## AlN (No. 186), ordered B-for-Al substitution (1 per 4 Al sites), wurtzite structure, neutral Al3BN4 cell of symmetry Cm, B fills whole (0001) planes, in tension along [0001], other stresses relaxed
r2SCAN results
remark: the cell distorts with no load, and only one orientation of that was followed; B has broken a bond, so the cell is no longer wurtzite
Al-N bond length (most elongated bond of this type) under a tensile strain of 0%: 1.872 Å
Al-N bond length (most elongated bond of this type) under a tensile strain of 1%: 1.881 Å
Al-N bond length (most elongated bond of this type) under a tensile strain of 2.5%: 1.897 Å
Al-N bond length (most elongated bond of this type) under a tensile strain of 5%: 1.930 Å
Al-N bond length (most elongated bond of this type) under a tensile strain of 7.5%: 1.971 Å
Al-N bond length (most elongated bond of this type) under a tensile strain of 10%: 2.020 Å